Compound  Symmetry  Case  Method  Result
silicon  #227  ordered substitutional alloy with Sn occupying 1/8 of the Si sites, neutral Si7Sn cell of symmetry P-43m, in tension along [111], other stresses relaxed  PBEsol  true tensile stress at 15% strain 16.8 GPa; true tensile stress at 17.5% strain 17.4 GPa; true tensile stress at 20% strain 17.2 GPa; true tensile stress at 22.5% strain 16.7 GPa
SiC  F-43m  in tension along [111], other stresses relaxed  PBEsol  true tensile stress at 1% strain 5.27 GPa; true tensile stress at 2.5% strain 12.7 GPa; true tensile stress at 5% strain 24.0 GPa; true tensile stress at 7.5% strain 33.5 GPa; true tensile stress at 10% strain 40.9 GPa; true tensile stress at 12.5% strain 45.9 GPa